Task: estimate the LAK on r2SCAN geometries result for an O atom (bonded to 1 In and 2 Ga; 3.98 Å from the defect) at an O vacancy holding two H (charge +2; as one H on metal and a hydroxyl; the missing O was bonded to 2 In and 1 Ga; nearest metals Ga at 1.7 Å, In at 2.0 Å, In at 2.4 Å, Ga at 3.3 Å and Zn at 3.8 Å) in amorphous InGaZnO4 of low density (4.75 g/cm³) (remark: such values missed their lab check; a learned potential made the glass).
Answer: NQCC C_Q for ¹⁷O 4.70 MHz

Task: estimate the HSE06 result for interstitial H in cubic calcium fluoride (in the lowest-energy configuration along its migration path) (remark: a rival form or path lies close; not checked against measurements).
Answer: relaxation volume in charge state -1 with the Fermi level at the valence band maximum 8.6 Å³ and relaxation volume at charge -1, Fermi level at the bottom of the conduction band -3.6 Å³

Task: estimate the r2SCAN-D4//ωB97X-D3(BJ) result for the gas-phase DEA reaction ReBr3 + e⁻ → ReBr2 + Br⁻ (remark: not checked against measurements).
Answer: thermochemical reaction threshold ΔE(0 K) -0.38 eV

Q: What does RPBE on rescaled r2SCAN geometries give for the interstitial-substitutional B-S pair (S on the Cu site) in Cu (copper) (No. 225) (supercell size: 108 sites) (remark: not checked against measurements; the lone B has another site of nearly the same energy; only an order of magnitude, with no vibrational entropy)?
A: The equilibrium log₁₀[c_pair/(c_1 c_2)] in dilute solution at 100 °C (c_1 and c_2 for unpaired atoms, all concentrations per host atom) is 7.0 and the equilibrium log₁₀[c_pair/(c_1 c_2)] in dilute solution at 400 °C (c_1 and c_2 for unpaired atoms, all concentrations per host atom) is 4.2.

Q: What does r2SCAN + Boltzmann transport with a constant relaxation time give for L21 Ni2CuSn (crystal structure from r2SCAN) (remark: this method missed its lab check on Hall coefficients for a constant mean free path; the lattice has imaginary phonons at 295 K in one or more functionals)?
A: The low-field Hall coefficient R_0 at T = 295 K is 0.285 ×10⁻¹⁰ m³/C.

Q: What does r2SCAN with semicore states give for a Zn atom (bonded to 4 O at 1.91 to 2.00 Å) (the lower in coupling of 2 such) in amorphous In-Ga-Zn oxide (In:Ga:Zn = 3:1:2) (defect-free, quenched sample 1) (remark: such values missed their lab check; a learned potential made the glass)?
A: The ⁶⁷Zn quadrupole coupling constant (C_Q) is 14.3 MHz.

Q: What does r2SCAN give for glide on (10-10) with slip vector 1/3[-12-10] in Si (silicon) (No. 194) (slip between atomic layers separated by 2.21 Å)?
A: The magnitude of the slip vector is 3.832 angstrom.

Q: What does B2GP-PLYP-D3(BJ)//ωB97X-D3(BJ) give for the gas-phase dissociative ionization e⁻ + ZrCpF2 → ZrCpF⁺ + F + 2 e⁻ (remark: not checked against measurements)?
A: The thermochemical reaction threshold ΔE(0 K) is 12.77 eV.

Task: estimate the r2SCAN+rVV10 result for one He atom in SiO2 glass of ordinary density modelled by the bond-switching method (at the minimum-energy site of one simulation cell, centre 3.21 Å from the closest atom of the guest-free glass, closest contact He···O = 3.21 Å) (remark: not checked against measurements; the glass is a bond-switching model).
Answer: dissolution energy (referenced to the free gas, negative if favorable) -0.04 eV and zero-point correction to the dissolution energy 0.01 eV

Q: What does HISS + one-dimensional multiphonon theory with HSE06 coupling give for an Ag substitutional on Ti in rutile titanium dioxide (No. 136) (spin magnetic moments of 1 and 0 μB in charge states 0 and -1, respectively, metastable in charge state 0) (remark: the spin is unsure; depends on the cell's size; the host also self-traps holes; other routes probably dominate; such values missed their lab check badly, and real capture can be far faster)?
A: The hole-capture cross section of the -1 charge state at 300 K, direct multiphonon process is 1e-18 cm².

Q: What does rev-vdW-DF2 give for the reaction CN* → C* + N* on N/Ti-terminated TiN(100) (remark: this method missed its lab check; a much lower path may exist)?
A: The activation energy from the adsorbed reactant is 3.45 eV.

Q: What does r2SCAN+rVV10 give for Zr-doped wurtzite AlN with Zr on 18.8% of cation sites and charge-compensating vacancies on 6.25% of cation sites (zero external stress, random alloy modelled by one Al36Zr9N48 SQS) (remark: this method missed its lab check)?
A: The ε_xx^∞ (x ⊥ c) is 4.97 and the electronic dielectric constant along [0001] is 5.20.

Task: estimate the RPBE on r2SCAN+rVV10 geometries result for one Bi atom on free-standing pristine monolayer 1T-HfSe2 (remark: not checked against measurements; may not be converged; assumes that the spin changes freely).
Answer: E_b for penetration through the sheet, from the landing site 2.79 eV

Q: What does ωB97X-D3(BJ) give for gaseous Hf(EtCp)(NMe2)2 (name: bis(dimethylamido)(ethylcyclopentadienyl)hafnium)?
A: The Hf Hirshfeld charge is 0.46 e, the Hirshfeld charge on the EtCp ligand is -0.08 e, the minimum q_Hirshfeld among the NMe₂ ligands is -0.20 e, the highest Hirshfeld charge on an NMe2 ligand is -0.18 e, the Hirshfeld spin on Hf is 0.81 and the Hirshfeld spin population on the ethylcyclopentadienyl ligand is 0.14.

Task: estimate the harmonic transition-state theory on r2SCAN+rVV10//rev-vdW-DF2 result for the reaction Al(CH2CHCH2)I2* → Al(CH2CHCH2)I* + I* on Al/Ni-terminated NiAl(110) (remark: the same calculation in rev-vdW-DF2 missed its lab check on barriers).
Answer: base-10 logarithm of the per-site reverse rate constant in s⁻¹ at 300 °C and unit coverages 9.6 and reactive sticking coefficient at 300 °C (log10) 0.0

Q: What does r2SCAN give for [1-100] symmetric tilt grain boundary with (11-23) boundary plane in hcp Zr (remark: not checked against measurements; r2SCAN puts another bulk phase lower; a lower structure may exist; may depend on the cell's size; the boundary is a wide layer)?
A: The work of separation into two free surfaces is 3.14 J/m2.

Q: What does r2SCAN+rVV10//rev-vdW-DF2 give for the BOC(CH3)(CHC(CH3)(O)) surface species on Mo(321) (remark: the same calculation in rev-vdW-DF2 missed its lab check; some starts fell apart, so it may be short-lived)?
A: The energy of formation from BH3(g), H2O(g), CH4(g) and H2(g) is 1.10 eV.

Q: What does ωB97X-D3(BJ) give for gaseous SbO2Cl⁻ (doublet, anion of: chlorodioxoantimony)?
A: The center-to-ligand Sb-O separation is 1.841 angstrom, the internuclear separation R(Sb–Cl) is 2.452 angstrom, the ∠Cl–Sb–O is 104 deg and the angle subtended at Sb by two O atoms is 119 deg.

Task: estimate the rev-vdW-DF2 result for Rh(acac)(CO) adsorbed on Al/Rh-terminated RhAl(110) (acac: acetylacetonate).
Answer: longest C-O bond length in the adsorbate 1.28 angstrom and rhodium–carbon bond length in the adsorbate 1.98 angstrom

Q: What does HSE06 give for interstitial As in cubic gallium phosphide (remark: a lower state may be missing; the guest may have taken a host atom's site; this method missed its lab check)?
A: The (0/+1) CTL above the VBM is 0.89 eV and the (0/+1) CTL below the CBM is 1.37 eV.

Q: What does PBE0-D3(BJ)//ωB97X-D3(BJ) give for the gas-phase dissociative electron attachment e⁻ + YCl2(OMe) → YCl2⁻ + OCH3 (remark: not checked against measurements)?
A: The thermochemical reaction threshold ΔE(0 K) is 3.49 eV.

Task: estimate the CCSD(T)//ωB97X-D3(BJ) result for the gas-phase dissociative electron attachment e⁻ + Ge(OMe)2 → Ge(OMe) + OCH3⁻ (remark: not checked against measurements).
Answer: thermochemical reaction threshold ΔE(0 K) 2.50 eV

Q: What does r2SCAN give for an O atom (bonded to 2 Ga and 1 Zn; 3.17 Å from the defect) at interstitial H (charge +1; as a hydroxyl; nearest metals Ga at 2.3 Å, Ga at 2.4 Å, Zn at 2.4 Å, Ga at 2.7 Å and Ga at 2.8 Å) in amorphous gallium-zinc oxide (5:1 Ga:Zn) (remark: such values missed their lab check; a learned potential made the glass)?
A: The NQCC C_Q for ¹⁷O is 5.71 MHz and the quadrupolar asymmetry parameter η_Q is 0.28.

Q: What does ωB97M-V/C-PCM//B3LYP-D4 give for the aqueous cleavage of the Si-N bond of Si(NH2)3-NH2 (a cluster model of silicon nitride) by water (helped by H3PO4) (3 further explicit waters, etchant at 1 mol/L, associative path) (remark: this method missed its lab check)?
A: The ΔG‡ of TS4 (Si–N bond scission) measured from the separated reactants at 25 °C is -29.6 kJ mol⁻¹ and the G(product complex) − G(separated reactants) at 25 °C is -110.3 kJ mol⁻¹.